Computed values

Task: estimate the DFT-PBEsol result for Zn$_3$Pd$_8$P$_2$ (Cmmm) (remark: without LO-TO splitting).
Answer: top zone-centre optical mode 352 cm⁻¹